DFT results

crystal	symmetry	case	method	remark	result
N at the bcc Mo Σ11 (113)[1-10] symmetric tilt boundary	-	optimal segregation site, A = 0.99 nm² per solute atom	DFT (r2SCAN)	-	distance between the nitrogen solute and its closest molybdenum neighbor 2.12 Å; q_Bader of the N solute -1.52 e; Voronoi volume VV of solute N 10.0 Å3
CrB-type VB	Cmcm	(010) top surface, current in that plane and perpendicular to [001], single crystal with fully diffuse surfaces	r2SCAN + a Boltzmann size-effect model	not checked against measurements; its bulk resistivity comes from a calculation that missed its lab check	295 K resistivity of a 5 nm-thick film 32.3 micro-ohm cm; 295 K resistivity of a 10 nm-thick film 23.3 micro-ohm cm; 295 K resistivity of a 20 nm-thick film 18.2 micro-ohm cm
gas-phase dissociative ionization e⁻ + MoCl(OEt) → Mo(OEt)⁺ + Cl + 2 e⁻	-	-	PBE0-D3(BJ)//ωB97X-D3(BJ)	not checked against measurements	thermodynamic energy threshold E_thr at 0 K 11.35 eV
gaseous RuS⁺	-	sextet, cation of: ruthenium monosulfide	r2SCAN-D4//ωB97X-D3(BJ)	the doublet is spin-contaminated, so the true gap may differ much; a ground state's spin is unsure	sextet-to-doublet electronic energy change 0.49 eV
scandium trialuminide	Pm-3m, No. 221	Pd_Sc	LAK + defect scattering theory	not checked against measurements	Δρ0/c in the dilute limit 21.9 μΩ cm per at.%
monoclinic HfO2(-111) hydroxylated to 2.3 bridged and 2.3 terminal OH groups/nm²	-	N atom (bonded to 3 C; one of 2 alike) of intact adsorbed 1,3-dimethylimidazol-2-ylidene, surface coverage 0.76 nm⁻²	r2SCAN on r2SCAN+rVV10 geometries	-	N Bader charge (ground state) -1.33 e; N Bader charge (core-hole state, incl. hole charge) -1.21 e; core-hole-induced increase in the adsorbate's Bader electron count (overestimates CT) 0.15
cobalt	P63/mmc, No. 194	decohesion at a (0001) layer of lithium atoms substituting for cobalt, lithium sheet concentration 4.78/nm², equivalent to 1 in every 4 primitive planar cells, neutral supercell, split at an interlayer distance of 1.98 Å	r2SCAN+rVV10 on rescaled PBEsol geometries	not checked against measurements	change in unrelaxed cleavage energy per Li atom with respect to the pristine crystal -0.52 eV; rigid-block cohesive strength estimated at the separation of maximum traction in PBEsol 32.9 GPa; estimated change in peak cohesive stress (σ_max − σ_max,pure)/σ_max,pure at the PBEsol peak-traction opening -10.8 %
a free-standing (100) film of 7 cation layers cut from antipolar orthorhombic (Pbca) Hf0.5Zr0.5O2	-	indexed on a 10.0 × 5.2 × 5.1 Å cell, Hf and Zr in alternate planes, bare	one-shot HSE06 on r2SCAN+rVV10 orbitals and geometries	this method missed its lab check; the k-mesh can miss a band edge	ionisation energy from the bulk band edge (face with the higher vacuum level) 8.67 eV; ionisation energy I from bulk Ev at the face with lower E_vac 8.53 eV